Computed values

Task: estimate the r2SCAN result for an O atom (neighbours Ga at 1.89 Å (which has 4 O), Zn at 1.95 Å (4 O), In at 2.30 Å (6 O), In at 2.50 Å (5 O); 3.98 Å from the defect) at an O vacancy (charge +2; the missing O was bonded to 3 In and 1 Zn; nearest metals In at 2.1 Å, Zn at 2.2 Å, In at 2.4 Å, In at 2.9 Å and Ga at 3.0 Å) in InGaZnO4 in the amorphous phase (remark: such values missed their lab check; a learned potential made the glass).
Answer: ¹⁷O C_Q 4.02 MHz and asymmetry parameter η of the electric field gradient tensor 0.51

Task: estimate the HSE06 on r2SCAN geometries result for an O atom (bonded to 1 In and 2 Ga; 2.60 Å from the defect) at an O vacancy holding one H (charge -1; as H on metal; the missing O was bonded to 1 In, 1 Ga and 1 Zn; nearest metals In at 2.2 Å, In at 2.6 Å, Ga at 3.3 Å, Zn at 3.6 Å and Ga at 3.8 Å) in a-In–Ga–Zn–O with cation ratio In:Ga:Zn = 2:1:1 (remark: such values missed their lab check; a learned potential made the glass; it may ionize in a larger cell; metals trap two of the electrons, and in HSE06 such forms are almost never as stable as charge +1; includes a lasting rearrangement of the glass).
Answer: ¹⁷O C_Q 4.91 MHz

Q: What does r2SCAN give for an O atom (bonded to 4 In; 3.65 Å from the defect) at an O vacancy (charge +2; the missing O was bonded to 2 In and 2 Zn; nearest metals Zn at 2.3 Å, In at 2.6 Å, Zn at 2.8 Å, In at 2.8 Å and Ga at 3.1 Å) in a-In–Ga–Zn–O with cation ratio In:Ga:Zn = 5:1:3 (remark: such values missed their lab check; a learned potential made the glass; includes a lasting rearrangement of the glass)?
A: The ¹⁷O C_Q is -1.18 MHz and the asymmetry parameter η of the electric field gradient tensor is 0.67.

Q: What does r2SCAN give for an O atom (bonded to 4 In; 3.30 Å from the defect) at interstitial H (charge -1; as H on metal; nearest metals In at 1.9 Å, In at 2.0 Å, In at 2.8 Å, In at 2.8 Å and In at 3.1 Å) in amorphous In2O3 (remark: such values missed their lab check; a learned potential made the glass; usually not the lowest form at this charge; includes a lasting rearrangement of the glass)?
A: The ¹⁷O C_Q is -1.47 MHz and the asymmetry parameter η of the electric field gradient tensor is 0.50.

Q: What does LAK on r2SCAN geometries give for an O atom (bonded to 3 In and 1 Zn; 2.73 Å from the defect) at an O vacancy holding one H (charge +1; as H on metal; the missing O was bonded to 1 In, 1 Ga and 1 Zn; nearest metals Ga at 1.8 Å, Zn at 1.9 Å, In at 2.2 Å, In at 3.5 Å and Ga at 3.5 Å) in a-In–Ga–Zn–O with cation ratio In:Ga:Zn = 2:1:2 (remark: such values missed their lab check; a learned potential made the glass; the sign means little, as η is near 1)?
A: The ¹⁷O C_Q is -1.95 MHz.

Q: What does r2SCAN with semicore states give for an O atom (bonded to 1 Ga and 3 Zn at 1.92 to 2.09 Å) in a-In–Ga–Zn–O with cation ratio In:Ga:Zn = 1:3:6 (quenched structure 2, no defects) (remark: such values missed their lab check; a learned potential made the glass)?
A: The ¹⁷O C_Q is -1.73 MHz.

Task: estimate the HSE06 on r2SCAN geometries result for an O atom (bonded to 1 In, 2 Ga and 2 Zn; to 1 In, 2 Ga and 1 Zn without the defect; 3.44 Å from the defect) at an O vacancy holding one H (charge -1; as H on metal; the missing O was bonded to 3 In and 1 Zn; nearest metals In at 1.7 Å, In at 2.1 Å, In at 2.5 Å, In at 2.7 Å and Zn at 3.7 Å) in a-In–Ga–Zn–O with cation ratio In:Ga:Zn = 3:1:2 (remark: such values missed their lab check; a learned potential made the glass; it may ionize in a larger cell; metals trap two of the electrons, and in HSE06 such forms are almost never as stable as charge +1).
Answer: ¹⁷O C_Q 3.35 MHz

Q: What does r2SCAN with semicore states give for an O atom (bonded to 3 In at 2.05 to 2.34 Å) in a-In-Zn-O (cation ratio In:Zn = 2:1) (quenched structure 1, no defects) (remark: such values missed their lab check; a learned potential made the glass)?
A: The ¹⁷O C_Q is -4.15 MHz.

Q: What does LAK on r2SCAN geometries give for an O atom (bonded to 1 In and 3 Zn; 3.18 Å from the defect) at an O vacancy (charge 0; the missing O was bonded to 3 In; nearest metals In at 1.7 Å, In at 2.0 Å, In at 2.6 Å, Zn at 3.3 Å and In at 3.6 Å) in a-In–Ga–Zn–O with cation ratio In:Ga:Zn = 3:1:1 (remark: such values missed their lab check; a learned potential made the glass)?
A: The ¹⁷O C_Q is -3.27 MHz.

Task: estimate the HSE06 on r2SCAN geometries result for an O atom (bonded to 1 In and 2 Ga; 3.39 Å from the defect) at an O vacancy holding one H (charge -1; as H on metal; the missing O was bonded to 3 In; nearest metals In at 1.7 Å, In at 1.9 Å, In at 2.4 Å, Ga at 3.4 Å and In at 3.4 Å) in a-In-Ga-O (cation ratio In:Ga = 1:1) (remark: such values missed their lab check; a learned potential made the glass; metals trap two of the electrons, and in HSE06 such forms are almost never as stable as charge +1).
Answer: ¹⁷O C_Q 5.56 MHz

Task: estimate the LAK on r2SCAN geometries result for an O atom (bonded to 4 Zn; to 1 Ga and 2 Zn without the defect; 3.77 Å from the defect) at an O vacancy holding one H (charge -1; as H on metal; the missing O was bonded to 2 Ga and 2 Zn; nearest metals Ga at 1.8 Å, Zn at 2.6 Å, Zn at 2.8 Å, Zn at 3.3 Å and Zn at 3.4 Å) in a-Ga-Zn-O (cation ratio Ga:Zn = 1:2) (remark: such values missed their lab check; a learned potential made the glass; metals trap two of the electrons, and in HSE06 such forms are almost never as stable as charge +1; includes a lasting rearrangement of the glass).
Answer: ¹⁷O C_Q 2.37 MHz

Q: What does LAK on r2SCAN geometries give for an O atom (bonded to 1 In, 1 Ga and 1 Zn at 1.85 to 2.05 Å) in a-In–Ga–Zn–O with cation ratio In:Ga:Zn = 1:3:2 (quenched structure 4, no defects) (remark: such values missed their lab check; a learned potential made the glass)?
A: The ¹⁷O C_Q is 5.37 MHz.

Task: estimate the r2SCAN result for an O atom (bonded to 1 In and 3 Zn; 3.56 Å from the defect) at an O vacancy holding one H (charge +1; as H on metal; the missing O was bonded to 4 Zn; nearest metals Zn at 1.9 Å, Zn at 2.0 Å, Zn at 2.0 Å, Zn at 2.8 Å and Zn at 3.1 Å) in a-In-Zn-O (cation ratio In:Zn = 1:5) (remark: such values missed their lab check; a learned potential made the glass; the sign means little, as η is near 1).
Answer: ¹⁷O C_Q -2.28 MHz and asymmetry parameter η of the electric field gradient tensor 0.99

Task: estimate the LAK on r2SCAN geometries result for an O atom (bonded to 1 In and 3 Zn; 3.77 Å from the defect) at an O vacancy (charge +2; the missing O was bonded to 3 In and 1 Zn; nearest metals In at 2.1 Å, Zn at 2.5 Å, In at 2.6 Å, In at 2.6 Å and In at 3.5 Å) in a-In-Zn-O (cation ratio In:Zn = 1:1) (remark: such values missed their lab check; a learned potential made the glass; includes a lasting rearrangement of the glass).
Answer: ¹⁷O C_Q 5.15 MHz

Q: What does LAK on r2SCAN geometries give for an O atom (bonded to 1 In and 3 Zn; 2.80 Å from the defect) at an O vacancy holding two H (charge 0; as two H on metals; the missing O was bonded to 4 Zn; nearest metals Zn at 1.9 Å, Zn at 2.0 Å, Zn at 2.1 Å, Zn at 2.1 Å and Zn at 3.7 Å) in amorphous In-Ga-Zn oxide (In:Ga:Zn = 1:1:4) (remark: such values missed their lab check; a learned potential made the glass; includes a lasting rearrangement of the glass)?
A: The ¹⁷O C_Q is -1.37 MHz.

Task: estimate the HSE06 on r2SCAN geometries result for an O atom (bonded to 2 Ga and 1 Zn; 3.54 Å from the defect) at an O vacancy (charge +2; the missing O was bonded to 1 Ga and 3 Zn; nearest metals Ga at 2.5 Å, Zn at 2.6 Å, Zn at 2.7 Å, Zn at 2.8 Å and Ga at 3.6 Å) in amorphous Ga-Zn oxide (Ga:Zn = 1:1) (remark: such values missed their lab check; a learned potential made the glass; includes a lasting rearrangement of the glass).
Answer: ¹⁷O C_Q 5.19 MHz